Computed values

Crystal & Space group & System & Theory & Result \\
\hline
Mg1.5Zn0.5PN3 & Cmc21 & configurationally random alloy & r2SCAN meta-GGA & average Zn–N nearest-neighbor distance 2.06 angstrom; average Mg–N nearest-neighbor distance 2.09 angstrom \\
Lu2Ti1.3Sn0.7O7 & Fd-3m & configurationally random alloy & r2SCAN meta-GGA & average Ti–O nearest-neighbor distance 1.95 angstrom; average Sn–O nearest-neighbor distance 2.04 angstrom \\
Ni2Si0.125Ge0.875O4 & Fd-3m & configurationally random alloy & r2SCAN+U & average Si–O nearest-neighbor distance 1.66 angstrom; average Ge–O nearest-neighbor distance 1.78 angstrom \\
Cu3V1.5P0.5O8 & P-1 & configurationally random alloy & r2SCAN meta-GGA & average V–O nearest-neighbor distance 1.72 angstrom; average P–O nearest-neighbor distance 1.55 angstrom \\
Rh0.5Fe1.5O3 & R-3c & configurationally random alloy & r2SCAN+U & average Fe–O nearest-neighbor distance 2.04 angstrom; average Rh–O nearest-neighbor distance 2.04 angstrom \\
Ta0.267Ti0.733C & Fm-3m & configurationally random alloy & r2SCAN meta-GGA & average Ti–C nearest-neighbor distance 2.18 angstrom; average Ta–C nearest-neighbor distance 2.19 angstrom \\
Mn0.75Co0.25Sn2 & I4/mcm & random alloy & r2SCAN meta-GGA & average Mn–Mn nearest-neighbor distance 2.77 angstrom; average Mn–Co nearest-neighbor distance 2.67 angstrom; average Mn–Sn nearest-neighbor distance 2.86 angstrom; average Co–Co nearest-neighbor distance 2.94 angstrom; average Co–Sn nearest-neighbor distance 2.82 angstrom \\
MgGe0.375Si0.625P2 & I-42d & configurationally random alloy & r2SCAN meta-GGA & average Si–P nearest-neighbor distance 2.26 angstrom; average Ge–P nearest-neighbor distance 2.33 angstrom \\